First-principles data

compound; space group; theory; result; experimental value
BaCaHf2O6; P4mm; GGA-PBE; "density ρ 7.232 g cm⁻³; mean nearest-neighbour (NN) spacing 2.177 Å; cell parameter a 5.874 Å; cell length c 4.195 Å; mean distance d_avg of the 5 nearest atoms from the Hf site 2.072 Å"; -
Bi3GaBr3; Pm-3m, No. 221; GGA-PBE; "density ρ 6.693 g cm⁻³; mean nearest-neighbour (NN) spacing 3.074 Å; cell parameter a 6.147 Å; mean distance d_avg of the 6 nearest atoms from the Bi site 3.074 Å"; -
GaBNP; P3m1; rev-vdW-DF2; "density ρ 4.024 g cm⁻³; mean nearest-neighbour (NN) spacing 1.948 Å; cell parameter a 3.104 Å; cell length c 12.42 Å; average distance from the Ga site to its first coordination shell 2.251 Å"; -
HfTiNb2O8; C222; GGA-PBEsol; "density ρ 5.815 g cm⁻³; mean nearest-neighbour (NN) spacing 2.003 Å; cell parameter a 5.560 Å; lattice parameter b 9.971 Å; cell length c 5.565 Å; mean distance d_avg of the 6 nearest atoms from the Nb site 2.014 Å"; -
KCaF3; Pm-3m; r²SCAN; "density ρ 2.608 g cm⁻³; mean nearest-neighbour (NN) spacing 2.396 Å; cell parameter a 4.426 Å; mean distance d_avg of the 12 nearest atoms from the K site 3.130 Å"; KCaF3 (Pnma): density 2.67 g/cm³ (single crystal, laser host, lightly Yb-doped)
CuMgSe2; P-6m2, No. 187; PBE+D3(BJ); "density ρ 4.499 g cm⁻³; mean nearest-neighbour (NN) spacing 2.451 Å; cell parameter a 4.147 Å; cell length c 18.27 Å; average distance from the Se site to its first coordination shell 2.474 Å"; -
Mg2SnTiO6; Pmm2, No. 25; GGA-PBEsol; "density ρ 3.946 g cm⁻³; mean nearest-neighbour (NN) spacing 1.926 Å; cell parameter a 3.700 Å; lattice parameter b 7.408 Å; cell length c 4.778 Å; mean distance d_avg of the 12 nearest atoms from the Mg site 2.700 Å"; -
A15 Nb3Ir; -; GGA-PBEsol; "density ρ 11.74 g cm⁻³; mean nearest-neighbour (NN) spacing 2.629 Å; cell parameter a 5.108 Å; mean distance d_avg of the 12 nearest atoms from the Ir site 2.855 Å"; density 11.52 g/cm³, a = 5.135 Å (A15)
TaTi2VO8; Cm, No. 8; r²SCAN; "density ρ 5.086 g cm⁻³; mean nearest-neighbour (NN) spacing 1.875 Å; cell parameter a 12.49 Å; lattice parameter b 3.803 Å; cell length c 6.561 Å; lattice parameter β (conventional cell) 107.4 deg"; -
HfSnO4; P21/m, No. 11; GGA-PBEsol; "density ρ 8.754 g cm⁻³; mean nearest-neighbour (NN) spacing 2.053 Å; cell parameter a 5.877 Å; lattice parameter b 3.446 Å; cell length c 7.228 Å; lattice parameter β (conventional cell) 110.6 deg"; -
CSi3; Fmm2, No. 42; GGA-PBEsol; "density ρ 2.623 g cm⁻³; mean nearest-neighbour (NN) spacing 1.920 Å; cell parameter a 3.256 Å; lattice parameter b 8.938 Å; cell length c 8.378 Å; mean distance d_avg of the 4 nearest atoms from the C site 1.920 Å"; -
AgCuAl; R3m; GGA-PBE; "density ρ 7.221 g cm⁻³; mean nearest-neighbour (NN) spacing 2.624 Å; cell parameter a 2.866 Å; cell length c 19.24 Å; mean distance d_avg of the 12 nearest atoms from the Al site 2.769 Å"; -